Calculated properties

We ran r2SCAN+D3(BJ) on hexagonal ordered W0.5Mo0.5SeTe in P-6m2 and found that its lattice parameter a is 3.416 Å, its lattice parameter c is 13.56 Å, its D_calc is 8.400 g/cm3, its average distance from each atom to its closest neighbor is 2.628 Å, its smallest first-neighbour distance of selenium is 2.553 Å and its distance from selenium to the furthest atom in its first coordination sphere is 2.553 Å.
When tetragonal CuAlSiSe4 in I-4 (+3% (001) biaxial strain) is calculated with LDA, the elastic strain energy is 8.579 meV/atom and the average in-plane normal stress (+ tensile, − compressive) is 1.957 GPa.
When In3AlGa2P6 in P31m is calculated with PBEsol, the hole effective mass (harmonic mean over directions) is 0.238 m₀, the G_Hill is 38.46 GPa, the aggregate Young's modulus Y (VRH) is 98.33 GPa, the elastic stiffness c11 is 127.4 GPa and the elastic stiffness c12 is 50.49 GPa.
We ran PBEsol on rhombohedral AlInO3 in R3c (using the ScInO3 cell parameters) and found that its lowest q = 0 optical phonon frequency ν_opt (minus sign if imaginary) is 98.84 cm⁻¹ and its mean electronic dielectric constant ε_∞ is 4.628.